First-principles data

| Compound | Case | Method | Remark | Result |
|---|---|---|---|---|
| Ga<sub>2</sub>O<sub>3</sub> in the amorphous phase | O vacancy holding one H (charge 0; as H on metal; the missing O was bonded to 3 Ga; nearest metals Ga at 1.7 Å, Ga at 1.9 Å, Ga at 2.5 Å, Ga at 3.3 Å and Ga at 3.3 Å) | LAK on r2SCAN geometries | not checked against measurements; a learned potential made the glass; this form is never the stable one in HSE06 | rms EPR linewidth ΔB<sub>rms</sub> (whole pattern, In, Ga and H hyperfine structure) 168.0 mT; rms width of the whole ESR spectrum from In, Ga and H hyperfine coupling with the dominant nucleus omitted 15.2 mT; spin participation number divided by the number of atoms in the cell (N ≈ 180) 0.020 |
| amorphous Ga-Zn-O with Ga:Zn = 1:2 | O vacancy holding one H (charge 0; as H on metal; the missing O was bonded to 1 Ga and 3 Zn; nearest metals Ga at 2.0 Å, Zn at 2.0 Å, Zn at 2.3 Å, Zn at 2.6 Å and Ga at 3.5 Å) | HSE06 on r2SCAN geometries | not checked against measurements; a learned potential made the glass; this form is never the stable one in HSE06 | rms EPR linewidth ΔB<sub>rms</sub> (whole pattern, In, Ga and H hyperfine structure) 128.4 mT; rms width of the whole ESR spectrum from In, Ga and H hyperfine coupling with the dominant nucleus omitted 1.9 mT; spin participation number divided by the number of atoms in the cell (N ≈ 160) 0.023 |